[HISS] orthorhombic AgCNS, vanadium-for-Ag substitution, 1 in 8: calculated gap between filled and empty levels = 1.876 eV, net spin moment of the cell = 4 μB, largest spin moment on one atom = 2.414 μB
[r²SCAN] Co8Mn3Si5 in Pm-3m, No. 221, neutral Co vacancy, 32-atom cell: mean outward shift of the defect site's first shell of neighbours = -0.033 Å, largest shift of a host atom = 0.144 Å
[MACE-MPA-0 (machine-learned potential)] Co4Ni5 in I4/mmm, No. 139: energy of formation = 0.0 eV/atom
[GGA-PBEsol] Y4TaN5 in I4, (110) surface, 10.5 Å film: surface energy = 1.9 J/m2
[PET-MAD-S 1.6 (machine-learned potential)] AgRh2Sn4(10-11) in R-3m, No. 166, 7.3 Å film: surface energy = 0.8 J/m2
[GGA-PBEsol] Ga3Mn2 in P4/m, No. 83 (remark: without LO-TO splitting): top optical phonon = 264 cm-1
[HSE] NbSi6TaW(010) in Fmm2, No. 42, 8.0 Å film (remark: doubtful): density of states within about 0.2 eV of the Fermi level = 0.361 states/eV per atom
[HSE] LaOSn in P4/nmm, No. 129 (remark: doubtful: it includes the strain energy of another functional's geometry): energy of formation = -2.3 eV/atom
[r²SCAN] Pd2CuIn4 in R-3m: density of states within about 0.2 eV of the Fermi level = 0.403 states/eV per atom
[GGA-PBEsol] Ca2Mg3Ga in R-3m, Zn substituting for Ga, 1 in 4: density of states within about 0.4 eV of the Fermi level = 0.617 states/eV per atom
[HSE] Ge3La2Pd4Si in P-4m2, No. 115, neutral Ge vacancy (5-fold site), 30-atom cell, from the pure elements (remark: doubtful: it includes the strain energy of another functional's geometry): defect formation energy = 2.4 eV
[rigid-ion Morse (force field)] MgO3Sn(11-20) in R3c, No. 161, 5.3 Å film: surface energy = 1.9 J/m2